Calculations on polar orthorhombic (Pca21) Hf0.5Zr0.5O2 with Y on 18.8% of the cation sites and compensating vacancies on 4.69% of the O sites (stress-free, one quasi-random Hf13Zr13Y6O61 cell) with GGA-PBEsol (remark: the polar phase is strongly distorted; a more distorted form of the stress-free polar phase is lower) yield a lattice constant a of 5.231 Å, a b-axis lattice constant of 5.114 Å and a lattice parameter c of 5.119 Å.